{"formula": "rock salt ZrN", "sg": "Fm-3m, #225", "case": "lithium dopant on a zirconium site", "xc": "RPBE", "remark": "not checked against measurements", "V_rel [Å³]": -3.3, "dE_f/dε for biaxial strain in the (001) plane, tension positive [meV/%]": 77, "slope of defect formation energy vs. axial tensile strain, uniaxial stress in the [100] direction [meV/%]": 32}
{"formula": "CH2OH adsorbed on the Ru(10-15) surface with 1.8 preadsorbed acetylacetonate ligands per nm²", "case": "1.69 nm² cell, acac: acetylacetonate", "xc": "RPBE//rev-vdW-DF2", "remark": "the same calculation in rev-vdW-DF2 missed its lab check on clean surfaces; the clean surface's cell may differ in width", "ΔE_ads relative to the clean surface (positive = weaker adsorption) [eV]": -0.03}
{"formula": "H_O point defect in a-Al2O3 sandwiched by Ru(0001) contacts", "case": "8.1 Å from the electrode's outer plane at interface 1, in the amorphous Al2O3, at a site bonded to 3 Al, 10.5×10¹³ per cm²", "xc": "LAK", "remark": "one site in one model; includes another atom's leaving its site", "electrons donated by the defect to the electrode (Bader)": 0.70, "atoms-in-molecules (AIM) net charge on the hydrogen atom [e]": -0.81}
{"formula": "4H-SiC", "case": "phosphorus dopant on a carbon site next to an arsenic dopant on a silicon site, on the hexagonal site of C and the quasi-cubic site of Si, net spin 0 μB at charge +2 and 1 μB at charge +1, in a metastable form at charge +2", "xc": "DD-r²SCAN", "remark": "the same atoms are lower as another defect; one charge is never the lowest (negative U); the pair isn't bound at some charges", "(+/2+) thermodynamic transition level above the valence band edge [eV]": 2.64, "(+/2+) thermodynamic transition level below the conduction band edge [eV]": 0.86}
{"formula": "substitutional Zn on an Hf site near the amorphous HfO2/amorphous InGaZn4O7 interface", "case": "1.1 Å into the amorphous HfO2 from interface 2, at a site bonded to 6 O", "xc": "TASK", "remark": "one site in one model; a metastable level in HSE06; not converged with the cell's size; the same calculation in HSE06 missed its lab check", "Et − Ev (-1/-2), a-InGaZn4O7 [eV]": 0.38}
{"formula": "monoclinic β-Ga2O3 (C2/m) with 1.67% of the Ga atoms replaced by Lu (6.3×10²⁰ cm⁻³)", "case": "periodic array of neutral dopants, site beside 6 O, at the undoped r2SCAN lattice, no spin-orbit coupling", "xc": "LAK on r²SCAN geometries", "remark": "not checked against measurements", "M_rms·V_cell for dopant scattering of electrons (q = 0.56 Å⁻¹, states 0.92 eV from Ec) [eV Å³]": 25}
{"formula": "chromium at the Σ3 (110) twist boundary in body-centered cubic molybdenum", "case": "one solute atom per 0.84 nm²", "xc": "r2SCAN", "remark": "this method missed its lab check", "minimum segregation energy over all sites, relative to a substitutional site in bulk Mo (negative if bound) [eV]": -0.05}
{"formula": "amorphous InGaZnO_x (In/Ga/Zn molar ratio 2/3/1)", "case": "In atom (with a share of the trapped electrons; neighbours O at 2.12, 2.19, 2.21 and 2.49 Å; nearest metal In at 2.70 Å; 3.76 Å from the defect) at interstitial H (charge -1; as a hydroxyl; nearest metals Ga at 2.4 Å, Ga at 2.5 Å, In at 2.6 Å, Ga at 2.8 Å and In at 3.2 Å)", "xc": "LAK on r²SCAN geometries", "remark": "such values missed their lab check, which had only other elements; a learned potential made the glass; the structure isn't a minimum in HSE06; metals trap two of the electrons, and in HSE06 such forms are almost never as stable as charge +1", "QCC C_Q for In-115 [MHz]": -307, "EFG asymmetry parameter η": 0.24}
{"formula": "homogeneous gas-phase silylation step Ti(CH3)Cl3 + SiHCl3 → Ti(SiCl3)(CH3)Cl2 + HCl", "xc": "r²SCAN-D4//ωB97X-D3(BJ)", "remark": "not checked against measurements; the saddle lies below the separated products", "singlet TS enthalpy relative to isolated reactants (T = 298 K) [kJ/mol]": 181.6}
{"formula": "isolated W atom dissolved in bond-switching-generated amorphous SiO2 of standard density", "case": "charge 0, mean over cells' lowest sites", "xc": "r2SCAN", "remark": "the glass is a bond-switching model", "electrons lost by W according to Bader charge analysis [e]": 1.30, "total magnetic moment [μB]": 1}
{"formula": "amorphous phase of Nb2O5", "case": "reaction Nb-O + HF → Nb-F + H-O of one molecule with one Nb-O bond, at one 1.9 Å bond picked as typical, with the attacked Nb bonded to 6 O, and the leaving O to 3 Nb at angles of 106° and 131° to the bond, with the molecule beside it, before it reacts", "xc": "r²SCAN+rVV10", "remark": "a learned potential made the glass; other bonds change too", "distance between the attacked Nb and the leaving O [angstrom]": 1.94, "distance between the attacked Nb and the F of the molecule [angstrom]": 3.48, "distance d(F–H) between the molecule's F and the H being transferred [angstrom]": 0.97, "internuclear distance r from the migrating H to the leaving-group O [angstrom]": 1.65}
{"formula": "wurtzite GaN", "sg": "P6_3mc, #186", "case": "missing nitrogen atom next to a beryllium dopant on a gallium site, net spin 1 μB at charge +1 and 0 μB at charge 0", "xc": "HSE06", "remark": "one charge is never the lowest (negative U)", "ΔQ (+1/0) [amu^½ Å]": 3.59, "max. atomic displacement, +1/0 [angstrom]": 0.24}
{"formula": "substitutional Nb at the Hf site in an amorphous HfO2 stack between TiN(001) electrodes with 5.2 extra O/nm²", "case": "2.6 Å from the electrode's outer plane at interface 1, at a site bonded to 1 N + 7 O, 8.6×10¹³ per cm²", "xc": "HSE06", "remark": "one site in one model; a hybrid's energy for a metal is a doubtful reference; not checked against measurements", "formation energy at the electrode's Fermi level (against bcc Nb and hcp Hf) [eV]": 2.69}
{"formula": "intermetallic Al2Sc", "sg": "Fd-3m, #227", "case": "unsupported (111) film with a thickness of 2.4 nm, made, 21 atomic layers, both faces Al-terminated and cut 1.64 Å above the next Sc layer, 300 K, current along [10-1]", "xc": "PBEsol on rescaled r²SCAN geometries", "remark": "not checked against measurements", "ballistic conductance normalised to width [G₀/nm]": 13.8, "ballistic conductance per unit cross-sectional area [×10¹⁵ S/m²]": 0.446, "per-area ballistic conductance ratio (G/A)/(G/A)_bulk": 0.818, "σ/σ_bulk in the constant relaxation time approximation with τ = τ_bulk": 0.637}
{"formula": "cubic GaAs", "case": "silicon dopant on an arsenic site next to a sulfur dopant on an arsenic site, charge 0, atom: Ga with 1 Si at 2.37 Å, 2 As at 2.46 Å and 1 S at 2.54 Å, 2.4 Å from the defect", "xc": "r2SCAN", "QTAIM atomic charge of Ga in the ground state [e]": 0.54, "Bader charge difference Δq of Ga (defective minus pristine crystal) [e]": -0.13}
{"formula": "monoclinic HfO2", "sg": "P21/c", "case": "Ca on Hf's site next to a vacancy of O, in its lowest form at each charge", "xc": "HSE06", "remark": "the supercell may bias an open shell's anisotropy; not checked against measurements", "lowest of the three principal elastic dipole components, charge -1, Fermi level pinned to the VBM (positive = lattice dilation) [eV]": 4.5, "intermediate principal value of the elastic dipole tensor (positive = expansive) for charge state -1, Fermi level at the VBM [eV]": 4.9, "maximum eigenvalue of the elastic dipole tensor Pij for q = -1 and EF = E_VBM (positive = expansive) [eV]": 11.1}
{"formula": "α-cristobalite SiO2(101) with single silanols (one OH per surface Si) at 4.9 per nm²", "case": "reaction O-Co(C5H5)* + N2H4 → O-Co(NHNH2)* + CpH (co-reactant's ligand exchange; following O-H* + CoCp2 → O-Co(C5H5)* + CpH; the grafted Co is bonded to one O and one OH of the surface), 1.63 nm² cell", "xc": "r²SCAN+rVV10", "remark": "this method missed its lab check on barriers; a lower path may exist; a spin crossing wasn't calculated; its electronic state is in doubt; the reference surface isn't in its lowest form", "ETS relative to separated reactants [eV]": -0.12}
{"formula": "aqueous cleavage of the Ge-Ge bond of GeH-Ge at a corner of a ten-atom cage cut from germanium and capped with H, as on a (111) face (a cluster model of germanium) by HF", "case": "3 further explicit waters, etchant at 1 mol/L, dissociative path", "xc": "ωB97M-V/C-PCM//B3LYP-D4", "remark": "this method missed its lab check", "G(reactant complex) − G(separated reactants) at 25 °C [kJ/mol]": 44.4, "Gibbs energy of the first transition state relative to the separated reactants (Ge-Ge breaks and H transfer, 25 °C) [kJ/mol]": 219.4, "free-energy change at 25 °C from the separated reactants to the intermediate with the bond broken and the site left vacant [kJ/mol]": 226.4, "ΔG_TS2 relative to the free reactants (Ge-F bond forming, T = 25 °C) [kJ/mol]": 209.6, "G_rel of the product complex (25 °C, reference: infinitely separated reactants) [kJ/mol]": 70.0}
{"formula": "AlN(10-10) slab, otherwise clean", "case": "reaction NH3(g) + Cl* → NH2* + HCl(g) (exchange with a surface group; the molecule's H atom bonds to the surface group's Cl atom, and the rest of the molecule stays on the surface) at a surface Al atom, a neighbouring N bears H, 1.23 nm² cell", "xc": "r²SCAN+rVV10", "remark": "so low a frequency is only rough", "lower bound on the imaginary frequency of the transition state [cm⁻¹]": 131}
{"formula": "the reaction Al(CH3O)I* → Al(CH3O)* + I* on Al-terminated D023-ZrAl3(110)", "xc": "RPBE//rev-vdW-DF2", "remark": "this method puts whole depositions too far uphill", "reaction energy E_rxn, non-interacting separate adsorbates [eV]": 0.39}
{"formula": "borophosphosilicate glass with three B and two P to 14 Si (modelled as Si28B6P4O75)", "case": "reaction B-O + HBr → B-Br + H-O of one molecule with one B-O bond, mean over 3 typical bonds", "xc": "r²SCAN on r²SCAN+rVV10 geometries", "remark": "the same calculation in r2SCAN+rVV10 missed its lab check on reaction energies; the glass is a bond-switching model; at some sites the attacked bond doesn't fully break", "energy change on reaction, starting from the free gas and the gas-free glass (negative when favoured) [eV]": 1.02}
{"formula": "amorphous In-Ga-Zn oxide (In:Ga:Zn = 4:1:1)", "case": "In atom (bonded to 5 O; 3.93 Å from the defect) at an O vacancy with one H 4.0 Å away (charge -1; as H on metal; the missing O was bonded to 4 In; the metals nearest to the vacant site are In at 1.7 Å, In at 1.9 Å, In at 2.0 Å, Zn at 3.7 Å and Ga at 3.8 Å)", "xc": "HSE06 on r²SCAN geometries", "remark": "such values missed their lab check, which had only other elements; a learned potential made the glass; metals trap two of the electrons, and in HSE06 such forms are almost never as stable as charge +1", "QCC C_Q for In-115 [MHz]": 270}
{"formula": "a-InGaZnO4 surface at a coverage of 6.9 OH/nm²", "case": "band of the umbrella of CH3 bonded to C (mixed with the wag of CH2 bonded to C and N; 2 modes per cell) at the reacting site before the step O-SiH2(NEt2)* + H2O → O-SiH2(OH)* + HNEt2 (earlier: SiH2(NEt2)2 binds at O-H and loses NEt2 as HNEt2), 1.2 nm² cell", "xc": "r²SCAN+rVV10", "remark": "one small patch, and a learned potential made the glass", "relative contribution of the named vibration to the band [%]": 79}
{"formula": "gas-phase reaction Ta(SiCl3)Cl4 → TaCl4 + SiCl3", "xc": "a collision-limit estimate on CCSD(T)//PBE0-D3(BJ)", "remark": "not checked against measurements", "log10 of the upper limit to the high-pressure-limit rate constant (s⁻¹) at 200 °C": -1.5, "log10 of the upper limit to the high-pressure-limit rate constant (s⁻¹) at 300 °C": 2.3}
{"formula": "tungsten carbide W2C", "sg": "P-31m, #162", "case": "Sn solute, rich limits set by the pure elements or spontaneous vacancies, ignoring other compounds", "xc": "RPBE on r²SCAN geometries", "remark": "not checked against measurements; a lower, disordered structure isn't counted; this route is in doubt", "activation energy for interstitial diffusion at equilibrium under W-rich conditions, referenced to the most stable site [eV]": 5.62, "activation energy for interstitial diffusion at equilibrium under C-rich conditions, referenced to the most stable site [eV]": 5.68}
{"formula": "amorphous InGaZnO_x (In/Ga/Zn molar ratio 5/1/3)", "case": "O atom (bonded to 3 In and 1 Zn; 3.51 Å from the defect) at interstitial H (charge -1; as a hydroxyl; nearest metals Zn at 2.3 Å, Zn at 2.4 Å, In at 2.5 Å, Zn at 2.7 Å and Ga at 2.8 Å)", "xc": "r2SCAN", "remark": "not checked against measurements; a learned potential made the glass; the structure isn't a minimum in HSE06; it may ionize in a larger cell; metals trap two of the electrons, and in HSE06 such forms are almost never as stable as charge +1; includes a lasting rearrangement of the glass; without the cell's charged background, about 0.2 eV higher per unit of positive charge; with the core hole its sign may differ", "O 1s XPS binding energy shift (initial-state approximation) referenced to the mean of all O sites in the defect-free film [eV]": 0.14, "O 1s binding energy shift in the initial-state approximation, relative to the same atom without the defect [eV]": 0.00}
{"formula": "reaction Rh(C2H4)2(acac)* → Rh(CH3C(O)CHC(CH2)O)(C2H4)2* + H* on Rh(211) precovered with 1.7 acac per nm²", "case": "1.78 nm² cell, acac: acetylacetonate", "xc": "harmonic transition-state theory on r²SCAN+rVV10//rev-vdW-DF2", "remark": "the same calculation in rev-vdW-DF2 missed its lab check on clean surfaces' barriers; any barrier to entering the layer is left out; the slab's lower magnetic state isn't used; may be too fast, as any rise to the separated fragments isn't counted", "log10 of the reactive sticking probability at 300 °C, assuming no blocking by the layer": 0.0}
{"formula": "amorphous In-Ga oxide (In:Ga = 1:5)", "case": "O atom (bonded to 3 Ga; 3.04 Å from the defect) at interstitial H (charge -1; as a hydroxyl; nearest metals Ga at 2.2 Å, In at 2.6 Å, Ga at 2.8 Å, Ga at 2.8 Å and Ga at 3.1 Å)", "xc": "HSE06 on r²SCAN geometries", "remark": "such values missed their lab check; a learned potential made the glass; metals trap two of the electrons, and in HSE06 such forms are almost never as stable as charge +1; includes a lasting rearrangement of the glass", "NQCC C_Q for ¹⁷O [MHz]": 4.88}
{"formula": "initially bare cubic TaN(100), then modified (N replaced by 3 Cl: 2.6 per nm²)", "case": "recoil ejection of Cl from the surface, kick along the outward normal to the Cl atom, which has 1 Cl-Ta bond to the surface and is outermost, 0.77 nm² cell at 0 K", "xc": "r²SCAN molecular dynamics", "remark": "not checked against measurements; r2SCAN probably overstates the slab's magnetism", "outward kinetic energy of the emitted chlorine atom far from the surface, estimated for a recoil of 4.493 eV [eV]": 0.16, "outward kinetic energy of the emitted chlorine atom far from the surface, estimated for a recoil of 6.445 eV [eV]": 2.06}
{"formula": "Mn_5 cluster on the clean NiAl(110) surface", "case": "lowest flat-lying form", "xc": "r²SCAN+rVV10", "r_min(Mn-Mn) within the cluster [angstrom]": 2.58, "shortest bond length to surface Ni [angstrom]": 2.41, "net atomic charge summed over the cluster, Bader method [e]": 1.21, "total Hirshfeld spin moment of the cluster [μB]": 13.7, "adhesion energy of the cluster to the support, without cluster relaxation energy (positive = attractive) [eV]": 11.19}
{"formula": "bare hexagonal La2O3(0001)", "case": "ordered monolayer of the carboxylic acid C9H18O2 (R-COOH → RCOO* + H*, R = octyl, H* on a surface anion), 4.99 molecules per nm², 2 per cell", "xc": "r²SCAN+rVV10 on rev-vdW-DF2 geometries", "remark": "not checked against measurements; includes a rearrangement of the surface", "reaction energy per molecule relative to the uncoated surface and gas-phase molecules (negative = favorable) [eV]": -2.50}
{"formula": "titanium nitride TiN", "sg": "Fm-3m, #225", "case": "cleavage fracture along a (100) sheet of H_i defects, 2.79 H per nm² or 1 per 4 primitive cells of the plane, neutral cell, cut between atomic planes 2.12 Å apart, with Ti and N outermost on both sides", "xc": "RPBE on rescaled r²SCAN geometries", "remark": "not checked against measurements", "rigid ΔW_sep per H atom (doped minus pure crystal) [eV]": -0.92, "rigid-block cohesive strength estimated at the separation of maximum traction in r2SCAN [GPa]": 22.9, "relative shift of the maximum traction from the pure-crystal value, estimated at the opening of maximum traction in r2SCAN [%]": -15.0}